* cassiterite (SnO2), Tc at the Sn position, charge 0, spin 3/2, about D2h symmetry: r²SCAN on HSE06 geometries net spin on all the O atoms 0.56 electrons, net spin on all the Sn atoms 0.06 electrons, net spin on all the Tc atoms 2.38 electrons
* rutile TiO2 (P4_2/mnm), Tc at the Ti position, charge 0, spin 3/2, about D2h symmetry: DD-PBE0 on HSE06 geometries net spin on all the O atoms 0.55 electrons, net spin on all the Tc atoms 2.25 electrons, net spin on all the Ti atoms 0.20 electrons